According to r2SCAN meta-GGA, Y3PtAg2In3 [P-62m] has a mean atoms-in-molecules (AIM) basin volume for Y of 16.6 Å³, a mean atoms-in-molecules (AIM) basin volume for Pt of 26.0 Å³, a mean atoms-in-molecules (AIM) basin volume for Ag of 28.0 Å³ and a mean atoms-in-molecules (AIM) basin volume for In of 24.2 Å³.

According to r2SCAN meta-GGA, AcGaZrO5 [C2/c] has a cell volume per atom of 14.5 Å^3/atom.

According to r2SCAN+rVV10, La1 Se4 Th3 [Cmmm, #65] has a calculated energy gap of 0.00 eV.

According to r2SCAN meta-GGA, La2ScCo9 [R-3m] has a number of 5d electrons per lanthanum atom in filled states of 2.7, an occupied La 5d band center relative to the Fermi level of -2.53 eV, a number of 4f electrons per lanthanum atom in filled states of 0.3, an occupied La 4f band center relative to the Fermi level of -1.65 eV, a number of 3d electrons per scandium atom in filled states of 1.8 and an occupied Sc 3d band center relative to the Fermi level of -2.30 eV.

According to r2SCAN meta-GGA, Ge1 Hg1 Na2 O4 [Pmn21, #31] has a first-neighbor distance r(Ge–O) of 1.75 angstrom, a first-neighbor distance r(Na–O) of 2.23 angstrom and a first-neighbor distance r(Hg–O) of 2.26 angstrom.

According to r2SCAN meta-GGA, La3 P8 Ru8 [P4/mmm, #123] has a real permittivity ε′ at 633 nm of 5.6 and an ε″(633 nm) of 14.

According to r2SCAN meta-GGA, As1 La1 Ni2 P1 [P4/nmm, #129] has a mean atoms-in-molecules (AIM) basin volume for La of 19.6 Å³, a mean atoms-in-molecules (AIM) basin volume for Ni of 12.6 Å³, a mean atoms-in-molecules (AIM) basin volume for As of 17.8 Å³ and a mean atoms-in-molecules (AIM) basin volume for P of 18.3 Å³.

At the HSE06 hybrid DFT level, Cl4 H1 Rb1 Tl2 [Fmm2, #42] shows a calculated energy gap of 3.52 eV.

According to r2SCAN meta-GGA, Ru1 Sb2 Ti6 [P-62m, #189] has a first-neighbor distance r(Ti–Ru) of 2.50 angstrom and a first-neighbor distance r(Ti–Sb) of 2.83 angstrom.

According to r2SCAN+rVV10 shifted to the HSE06 gap, ordered Rb0.75K0.25Cl [Pm-3m, #221] has a refractive index n (λ → ∞) of 1.54, an electronic dielectric constant of 2.38, a RI at 589 nm of 1.56, an Abbe number (νd) of 51, an optical absorption edge at 1 μm⁻¹ (direct transitions only) of 6.38 eV and a calculated absorption onset relative to the band gap of 0.01 eV.

According to r2SCAN+U, Cu1 La2 Mn1 O6 [C2/m, #12] has a formation energy per atom of -2.71 eV per atom.

According to r2SCAN+rVV10, Ba2SrSb2 [P-3m1] has an effective mass of electrons in the (001) plane of 0.40 m0 and a conduction-band effective mass along c of 0.41 m0.